[PBEsol+SOC] orthorhombic F₈InLi₂Ni (space group Cmmm): largest local magnetic moment (spin contribution) = 0.794 μ_B, maximum absolute local orbital moment = 0.042 μ_B
[DFT-r2SCAN] tetragonal Ga₅NiU (space group P4/mmm) (remark: not the ground state; doubtful): largest local magnetic moment (spin contribution) = 2.201 μ_B
[DFT (LDA)] triclinic C₁₂H₁₀CuN₁₂ (space group P1̄), +1.5% biaxial strain parallel to (001): largest local magnetic moment (spin contribution) = 0.549 μ_B
[LDA+U] Ba2MnB2O6 (space group C2/m), spins ferromagnetic: largest local magnetic moment (spin contribution) = 4.609 μ_B
[DFT-HSE06] MnZn2WO6 (space group P1), spins parallel: largest local magnetic moment (spin contribution) = 4.510 μ_B
[HSE06+D3(BJ)] monoclinic S₄Te₂VZr₂ (space group Cm): largest local magnetic moment (spin contribution) = 1.807 μ_B
[DFT-HSE06] rhombohedral F₆MoRa (space group R3̄m), +2% biaxial strain parallel to (112̄0): largest local magnetic moment (spin contribution) = 1.727 μ_B
[DFT-r2SCAN] monoclinic BaMnO₈Sb₂ (space group C2/m), using the BaMnAs₂O₈ cell parameters: largest local magnetic moment (spin contribution) = 2.775 μ_B
[HSEsol] monoclinic CrH₆Li₃ (space group C2/m): largest local magnetic moment (spin contribution) = 2.961 μ_B
[LDA+U] C14H24N2NiO15P4 (space group C2/c): largest local magnetic moment (spin contribution) = 1.722 μ_B
[TM] ZrCrSb (space group Pnma), +0.8% uniaxial strain along [010]: largest local magnetic moment (spin contribution) = 3.019 μ_B
[HISS] rhombohedral FeIn₂O₆Sn (space group R3̄), AFM, alternating (101̄1) planes: largest local magnetic moment (spin contribution) = 3.591 μ_B
[DFT-PBEsol] monoclinic Ge₂Pu (space group C2/c), +2.25% [001] uniaxial strain, lateral dimensions fixed: largest local magnetic moment (spin contribution) = 4.972 μ_B
[vdW-DF2] trigonal Cl₆Mn₂Pb (space group P3̄1m), +2% axial strain in the [0001] direction: largest local magnetic moment (spin contribution) = 4.392 μ_B, magnetocrystalline anisotropy energy E_MCA (positive favors an easy axis) = -0.047 meV per atom, volumetric magnetocrystalline anisotropy Kmc (positive for easy axis, negative for easy plane) = -0.305 MJ/m³, orbital moment of the most magnetic element = 0.006 μ_B
[DFT-r2SCAN] tetragonal CrCuRbTe₂ (space group I4̄m2) (remark: doubtful): largest local magnetic moment (spin contribution) = 3.853 μ_B
[PBEsol0] rhombohedral AgF₆Ru (space group R3̄), -2.4% axial strain in the [0001] direction: largest local magnetic moment (spin contribution) = 2.253 μ_B
[DFT-r2SCAN] rhombohedral Ag₂Cr₃NbS₈ (space group R3̄m), collinear up-up-down state: largest local magnetic moment (spin contribution) = 2.794 μ_B, energy relative to the ferromagnetically initialized state = 45.44 meV per Cr atom
[MS1] CmS2 (space group P21/m): largest local magnetic moment (spin contribution) = 6.741 μ_B
[DFT-HSE06] monoclinic Mn₂NbO₈V (space group P2/m): largest local magnetic moment (spin contribution) = 3.242 μ_B
[TASK] BaSrScRuO6 (space group F-43m) (remark: not the ground state): largest local magnetic moment (spin contribution) = 2.098 μ_B
[r2SCAN+rVV10] rhombohedral CoF₆Mn (space group R3̄): largest local magnetic moment (spin contribution) = 2.762 μ_B
[PBE+U] Ba4FeRe2O12 (space group C2/m): largest local magnetic moment (spin contribution) = 3.750 μ_B
[DFT-HSE06] Fe9Al3O2 (space group P-3m1): largest local magnetic moment (spin contribution) = 2.761 μ_B
[DFT-HSE06] VCuTe2 (space group P21/m): largest local magnetic moment (spin contribution) = 2.233 μ_B
[PBEsol+SOC] tetragonal CoMg₂Sc₂ (space group I4/mmm), under 2 GPa (remark: doubtful: the k-mesh, or the interpolation on it, may be too coarse): largest local magnetic moment (spin contribution) = 0.624 μ_B
[SCAN] LiMgFeO3 (space group Imm2): largest local magnetic moment (spin contribution) = 4.051 μ_B
[MGGAC] monoclinic AlNa₂NiO₄ (space group P2/m), under 2 GPa (remark: not the ground state): largest local magnetic moment (spin contribution) = 0.938 μ_B
[DFT-r2SCAN] tetragonal MnS (space group P4₂/mnm), under 10 GPa: largest local magnetic moment (spin contribution) = 3.426 μ_B; vs measured: MnS (α, Fm-3m) at ambient pressure: ordered moment 5 μB (for Mn, 4.2 K)
[PBEsol+SOC] Ti5Co4Al (space group P4/mmm), -2% biaxial strain in the (110) plane: largest local magnetic moment (spin contribution) = 0.576 μ_B, maximum absolute local orbital moment = 0.019 μ_B
[PBEsol+U] trigonal FeIO₆Rb (space group P312), under 5 GPa: largest local magnetic moment (spin contribution) = 3.502 μ_B
[BLYP] orthorhombic Ba₄NiO₈Sb (space group Cmmm): largest local magnetic moment (spin contribution) = 0.852 μ_B
[DFT (LDA)] rhombohedral BiO₆OsSr₂ (space group R3̄), using the Ba₂OsBiO₆ cell parameters: largest local magnetic moment (spin contribution) = 1.534 μ_B